Formula & Case & Theory & Remark & Bond length O-Zn [Å] & Bond length O-Si (to the adsorbate) [Å] & Hydrogen-bond length from H to its acceptor (accepted from O) [Å] \\
\hline
hydroxyl-terminated wurtzite ZnO(0001) with bridging OH at a surface density of 5.6 nm⁻² & surface O atom (bonded to Zn, and to Si of the adsorbate; accepting an H bond from O; 0.6 Å above the adsorbate-free surface's top heavy atom) beside reacted SiHCl3 (split into Cl2HSi (on O) and Cl (on Zn)), adsorption density 0.92 nm⁻² & r2SCAN+rVV10 & the slab has an unscreened polarization field; other products may be lower & 1.96 & 1.57 & 1.69 \\